Computed values

In2V2O7 (C2/m), (110) surface, 15.4 Å film | DFT (PBEsol) | ionization energy 5.65 eV
HfTiSnS6 (R3, No. 146), 2D form, 2-layer slab | HSE06+D3(BJ) (remark: doubtful: the cells may differ in a second way, such as a distortion that only some of them made, so their differences needn't come from the stated change) | ionization energy 7.16 eV
BaCaS2 (P63/mmc), (11-20) surface, 8.3 Å film | HSE06 hybrid DFT | ionization energy 4.56 eV
Ga$_4$AlAsSb$_4$ (010) (Cm), thickness t = 6.4 Å | HISS | ionization energy 5.33 eV
In$_5$P$_2$As$_2$Sb (010) (Cm), thickness t = 6.5 Å | DFT (PBEsol) | ionization energy 4.96 eV
CoPTe (010) (Pca2$_1$), thickness t = 17.4 Å | DFT (PBEsol) (remark: doubtful: the k-points may have missed a band edge, or a crossing of bands) | ionization energy 4.86 eV
ordered Hg$_{0.75}$Zn$_{0.25}$Te (11$\bar{2}$0) (R3m), thickness t = 11.3 Å | HISS | ionization energy 5.61 eV
SbVO$_4$ (001) (P2$_1$/c), thickness t = 5.2 Å | r2SCAN meta-GGA (remark: not the ground state) | ionization energy 6.57 eV
RbLiHgF$_6$ (11$\bar{2}$0) (P312), thickness t = 10.8 Å | HSE12s+SOC | ionization energy 8.96 eV
Ga$_4$NP$_2$As (11$\bar{2}$0) (P3m1), thickness t = 9.3 Å | HSE06 hybrid DFT (remark: doubtful: the cells may differ in a second way, such as a distortion that only some of them made, so their differences needn't come from the stated change) | ionization energy 5.42 eV
NbCoGe (F-43m), (110) surface, 14.0 Å film | r2SCAN meta-GGA | ionization energy 4.31 eV
GaAlSeS (P$\bar{3}$m1), 2D sheet, 2 ML | HSE06+D3 | ionization energy 6.73 eV
W$_2$TiSiC$_4$ (11$\bar{2}$0) (P3m1), thickness t = 8.0 Å | DFT-LDA | ionization energy 4.61 eV
Na$_2$SrCoO$_4$ (100) (I$\bar{4}$), thickness t = 8.5 Å | HISS | ionization energy 7.05 eV
CdO (P63/mmc), (0001) surface, 9.5 Å film | r2SCAN+D4+SOC | ionization energy 5.39 eV
RbTmO$_2$ (11$\bar{2}$0) (R$\bar{3}$m), thickness t = 3.4 Å | HSE06 hybrid DFT | ionization energy 4.68 eV
Sr$_2$SbBr (101) (I4$_1$/amd), thickness t = 17.5 Å | HSE06 hybrid DFT | ionization energy 3.29 eV
Ga$_3$NPAs (010) (Imm2), thickness t = 7.4 Å | HSEsol | ionization energy 5.08 eV
rutile-type calcium chloride (101), thickness t = 10.4 Å | r2SCAN meta-GGA | ionization energy 7.50 eV
AlSiTe (R$\bar{3}$m), 2D sheet, 2 ML | r2SCAN+rVV10 | ionization energy 4.87 eV
TiSn$_4$S$_5$Se$_5$, neutral vacant Se site (site 1 of 5) in a sheet, 30-atom simulation cell | HISS | ionization energy 6.19 eV
ordered SnS$_{0.5}$Se$_{0.5}$ (Pmc2$_1$), 2D sheet, 3 ML | DFT-LDA (remark: doubtful) | ionization energy 4.74 eV
Rb$_2$CaBr$_4$ (001) (C2/m), thickness t = 8.1 Å | HISS | ionization energy 6.81 eV
α-gadolinium sesquisulfide (001), thickness t = 22.6 Å | HSE06 hybrid DFT | ionization energy 4.74 eV
Mg$_2$Ga$_2$S$_2$Se$_3$ (P$\bar{3}$m1), 2D sheet, 2 ML | TM | ionization energy 4.99 eV
Mn$_2$GeSe$_4$ (101) (I$\bar{4}$2m), thickness t = 10.1 Å | DFT-LDA (remark: not the ground state) | ionization energy 5.36 eV
B-tantalum pentoxide (001), thickness t = 10.7 Å | HSE06 hybrid DFT | ionization energy 9.53 eV
potassium hexafluoroiridate(V) (R$\bar{3}$m), (11$\bar{2}$0) slab, thickness t = 3.8 Å | r2SCAN+rVV10 | ionization energy 6.98 eV
alpha-V2O5 (Pmmn), (100) surface, 3.5 Å film | r2SCAN meta-GGA | ionization energy 8.03 eV
scheelite-type lithium scandium tetrafluoride (001), thickness t = 10.0 Å | r2SCAN+rVV10 | ionization energy 9.69 eV
BiSe2 (C2/m), sheet, 1 layer | r2SCAN+D3(BJ) | ionization energy 5.61 eV
ordered Cd$_{0.5}$Hg$_{0.5}$S (110) (I$\bar{4}$2d), thickness t = 8.3 Å | r2SCAN meta-GGA | ionization energy 6.03 eV